{"compound": "parallel bilayer of GaSe-type AlSe on GaSe in AbbA BccB stacking", "system": "site order bottom to top, uppercase = anion, coherently strained layers", "method": "DFT-LDA", "remark": "not checked against measurements", "valence-band maximum (VBM) vs. vacuum above the slab [eV]": -5.671, "CBM energy referenced to the top-surface vacuum level [eV]": -4.183}
{"compound": "amorphous ternary oxide containing gallium and zinc in a mole ratio of 1 to 2", "system": "Zn atom (with a share of the trapped electrons; neighbours O at 1.90, 2.10 and 2.15 Å; nearest metal Zn at 2.37 Å; 1.97 Å from the defect) at an O vacancy holding one H (charge -1; as H on metal; the missing O was bonded to 4 Zn; nearest metals Zn at 1.8 Å, Zn at 1.8 Å, Zn at 2.0 Å, Zn at 2.2 Å and Ga at 3.1 Å)", "method": "r2SCAN meta-GGA", "remark": "a learned potential made the glass; it may ionize in a larger cell; metals trap two of the electrons, and in HSE06 such forms are almost never as stable as charge +1", "ns(defect) − ns(no defect) within the same atom's sphere": 0.12}
{"compound": "thermal ALD of Pt on Pt(111) from Pt(MeCp)(CH3)3, then CH3CH2I, then H2", "system": "doses: 10 Pa for 2 s then 100 Pa for 10 s then 100 Pa for 10 s, with 5 s purges", "method": "a mean-field microkinetic model on RPBE//rev-vdW-DF2 (worse than guessing on published processes)", "remark": "this model missed its lab check; the model has no sink for the precursor's carbon, so any that stays limits growth; no growth of Pt, with solid C favoured; that may be false, as this functional puts deposition too far uphill", "net Pt GPC at 200 °C [atoms/nm²]": 0.00, "net Pt GPC at 300 °C [atoms/nm²]": 0.00, "net Pt GPC at 400 °C [atoms/nm²]": 0.00}
{"compound": "amorphous In-Ga-Zn oxide (In:Ga:Zn = 5:1:6)", "system": "O atom (neighbours In at 2.06 Å (which has 6 O), In at 2.08 Å (5 O), In at 2.14 Å (6 O); 3.62 Å from the defect) at an O vacancy (charge 0; the missing O was bonded to 4 Zn; nearest metals Zn at 1.5 Å, Zn at 1.6 Å, Zn at 1.7 Å, Zn at 2.9 Å and Zn at 3.2 Å)", "method": "r²SCAN with a full core hole", "remark": "such values missed their lab check; a learned potential made the glass", "defect-induced shift of the same atom's O K-edge onset [eV]": -0.41, "centre-of-gravity shift of the O K-edge absorption spectrum with respect to the same atom in the defect-free cell [eV]": 0.13}